DFT results

formula  space group  system  functional  remark  result
(SbxRh1−x)2Se3 (x = 0.625)  P1, #1  configurationally random alloy  r2SCAN+rVV10  The cell didn't keep the structure that is given, since its atoms moved up to 1.3 Å from their sites, so its values are those of a distorted form  volume 24.2 Å³ per atom
monoclinic CrInBi2O6  P21/c, #14  (001) facet, BiO-terminated, with O beneath, from the bulk band edges  r2SCAN+U  -  ionization potential 4.41 eV
orthorhombic Al12FeMn  Amm2, #38  (100) facet, Al-terminated, with FeAl2 beneath  r2SCAN meta-GGA  -  work function 4.48 eV
tetragonal SnTiO4  I41md, #109  Sn self-interstitial (Sn(i))  DD-RSH-CAM  -  transition level above valence band (+4/+3) 3.46 eV; transition level below conduction band (+4/+3) 1.08 eV
tetragonal ditantalum boride (Ta2B)  I4/mcm, #140  (101) facet, Ta-terminated, with B beneath  r2SCAN meta-GGA  -  work function 3.56 eV
monoclinic Al7YN8  Cm, #8  Al vacancy defect (Vac(Al)), 4b position, fractional coordinates 0.35, 0.25, 0.18  r2SCAN with HSE06 band edges  further charges may be stable  emission width at 300 K (hole capture at charge -2) 0.62 eV
monoclinic Y5LaS6  C2/m, #12  (10-1) facet, Y5LaS6-terminated, with Y5LaS6 beneath  r2SCAN meta-GGA  -  work function 2.21 eV
tetragonal In3ZnSr4  P4/mmm, #123  (001) facet, Zn-terminated, with Sr beneath  r2SCAN meta-GGA  -  work function 3.88 eV